When a neutral Pt vacancy in MgPt2Ga (P4/mmm) (32-atom supercell, elemental reference states) is calculated with r2SCAN+SOC (remark: doubtful: it includes the strain energy of another functional's geometry), the E_f is 1.7 eV.